DFT results

[HSE] α-quartz silica [P3_221, no. 154], C_O, net spin 0 μB at charge +2 and 1 μB at charge +1 (remark: one charge is never the lowest (negative U); such barriers missed their lab check, and real ones can be far lower): classical hole-capture energy barrier from the crossing of the configuration-coordinate curves, initial charge +1 = 0.09 eV, nonradiative hole capture barrier in the Marcus approximation, charge state +1 before capture = 0.08 eV
[r²SCAN] m-hafnium oxide, Ba_Hf, net spin 1 μB at charge -1 and 0 μB at charge -2 (remark: one charge is never the lowest (negative U); such barriers missed their lab check, and real ones can be far lower): classical electron capture barrier at charge -1 from the configuration coordinate diagram = 0.78 eV, Marcus barrier height for electron trapping at the defect with charge -1 = 1.51 eV
[HISS] 4H-silicon carbide [P6_3mc, no. 186], Os_Si, on the hexagonal site of Si, net spin 0 μB at charge 0 and 1 μB at charge -1 (remark: such barriers missed their lab check, and real ones can be far lower): classical electron capture barrier at charge 0 from the configuration coordinate diagram = 0.05 eV, Marcus barrier height for electron trapping at the defect with charge 0 = 0.05 eV
[r²SCAN] beta-silicon nitride [P6_3/m, no. 176], Os_Si, net spin 1 μB at charge -3 and 2 μB at charge -4 (remark: one charge is never the lowest (negative U); the spin is unsure; an unsure charge correction; such barriers missed their lab check, and real ones can be far lower): classical electron capture barrier at charge -3 from the configuration coordinate diagram = 0.01 eV, Marcus barrier height for electron trapping at the defect with charge -3 = 0.00 eV
[DD-r²SCAN] rocksalt magnesium oxide, S_O, net spin 1 μB at charge +1 and 0 μB at charge 0 (remark: from an extrapolated curve; such barriers missed their lab check, and real ones can be far lower): classical hole-capture energy barrier from the crossing of the configuration-coordinate curves, initial charge 0 = 0.06 eV
[r²SCAN] wurtzite gallium nitride, Ag_i, net spin 1 μB at charge +2 and 0 μB at charge +1 (remark: one charge would lose its carrier to a band; such barriers missed their lab check, and real ones can be far lower): classical hole-capture energy barrier from the crossing of the configuration-coordinate curves, initial charge +1 = 0.18 eV
[HSE] HfZrO4 [Pc], vacancy of O, on the O site with 2 Hf + 2 Zr neighbours at a mean 2.19 Å, net spin 1 μB at charge +1 and 0 μB at charge 0, in a metastable form at charge +1 (remark: such barriers missed their lab check, and real ones can be far lower): classical electron capture barrier at charge +1 from the configuration coordinate diagram = 0.21 eV, Marcus barrier height for electron trapping at the defect with charge +1 = 0.17 eV
[HISS] α-alumina [R-3c, no. 167], Ir_i, net spin 1 μB at charge +2 and 0 μB at charge +1 (remark: such barriers missed their lab check, and real ones can be far lower): classical electron capture barrier at charge +2 from the configuration coordinate diagram = 1.19 eV, Marcus barrier height for electron trapping at the defect with charge +2 = 0.52 eV, nonradiative hole capture barrier in the Marcus approximation, charge state +1 before capture = 1.31 eV
[HSE] IGZO (InGaZnO4) [P2/m, no. 10], Li_Zn–V_In complex, with its cations ordered, on the In site with 6 O neighbours at a mean 2.19 Å, net spin 1 μB at charge -1 and 2 μB at charge -2, in a metastable form at charge -1 (remark: may be a broken-symmetry spin state; one charge is never the lowest (negative U); such barriers missed their lab check, and real ones can be far lower): classical electron capture barrier at charge -1 from the configuration coordinate diagram = 0.36 eV
[HSE] zinc-blende InP [F-43m], interstitial H, net spin 1 μB at charge 0 and 0 μB at charge -1, in a metastable form at charge 0 (remark: one charge is never the lowest (negative U); from an extrapolated curve; such barriers missed their lab check, and real ones can be far lower): classical hole-capture energy barrier from the crossing of the configuration-coordinate curves, initial charge -1 = 0.01 eV
[HISS] silicon-I, As_Si–V_Si complex, net spin 0 μB at charge +1 and 1 μB at charge 0 (remark: such barriers missed their lab check, and real ones can be far lower): classical hole-capture energy barrier from the crossing of the configuration-coordinate curves, initial charge 0 = 0.04 eV, nonradiative hole capture barrier in the Marcus approximation, charge state 0 before capture = 0.02 eV
[HSE] zinc-blende GaAs [F-43m], vanadium (V, which isn't a vacancy) on Ga's site, net spin 2 μB at charge 0 and 3 μB at charge -1 (remark: from an extrapolated curve; such barriers missed their lab check, and real ones can be far lower): classical electron capture barrier at charge 0 from the configuration coordinate diagram = 0.00 eV